DFT results

Crystal, Space group, Case, Theory, Result
Cu9Pd2Pt, "P4/mmm, tetragonal", "neutral vacancy on the Cu sublattice (V(Cu)) (site 2 of 4), 48 atoms per supercell", r2SCAN, electronic DOS in a window of about ±0.4 eV centered on the Fermi energy 0.380 states/eV per atom
Ni12Pt2Si7, "P-6, hexagonal", "neutral vacancy on the Pt sublattice (V(Pt)) (site 2 of 2), 42 atoms per supercell", r2SCAN+rVV10+SOC, electronic DOS in a window of about ±0.4 eV centered on the Fermi energy 0.426 states/eV per atom
CoSi4, "P3121, trigonal", "Sn replacing Si (Sn(Si)) (site 2 of 3), substituted fraction x = 1/24", r2SCAN, electronic DOS in a window of about ±0.4 eV centered on the Fermi energy 0.210 states/eV per atom
Au6PdMg, "Fmmm, orthorhombic", -, r2SCAN-L, electronic DOS in a window of about ±0.4 eV centered on the Fermi energy 0.323 states/eV per atom
Ca6Mg5Al, C2/m, "neutral Ca vacancy (next to 1 Al, 6 Ca and 7 Mg), 24-atom cell", r2SCAN, electronic DOS in a window of about ±0.4 eV centered on the Fermi energy 0.710 states/eV per atom
Al2RhRu2Nb, "P4mm, tetragonal", -, BEEF-vdW, electronic DOS in a window of about ±0.4 eV centered on the Fermi energy 0.535 states/eV per atom
D019 Ir3W, "P63/mmc, hexagonal", "Fe replacing Ir (Fe(Ir)), substituted fraction x = 1/18", r2SCAN+rVV10, electronic DOS in a window of about ±0.4 eV centered on the Fermi energy 0.516 states/eV per atom; spin polarization near the Fermi level 3.13 %; total magnetization of the cell 1.499 μ_B; largest atomic spin magnetic moment 2.389 μ_B
Co2Mn, "Fd-3m, cubic", "Cr replacing Mn (Cr(Mn)), substituted fraction x = 1/8", HSE06, electronic DOS in a window of about ±0.4 eV centered on the Fermi energy 0.352 states/eV per atom; spin polarization near the Fermi level -29.95 %; total magnetization of the cell 63.39 μ_B; largest atomic spin magnetic moment 4.127 μ_B
BiLa4P2Te, "P2/m, monoclinic", -, PBEsol, electronic DOS in a window of about ±0.4 eV centered on the Fermi energy 0.350 states/eV per atom
GaLa5Se4, "I4/m, tetragonal", "S replacing Se (S(Se)), substituted fraction x = 1/12", rev-vdW-DF2, electronic DOS in a window of about ±0.4 eV centered on the Fermi energy 0.434 states/eV per atom
La4Pd2Ag5, P-1, -, HSE06, electronic DOS in a window of about ±0.4 eV centered on the Fermi energy 0.571 states/eV per atom
In4Ni2Mg, "R-3m, rhombohedral", "Zn replacing Ni (Zn(Ni)), substituted fraction x = 1/8", PBEsol, electronic DOS in a window of about ±0.4 eV centered on the Fermi energy 0.450 states/eV per atom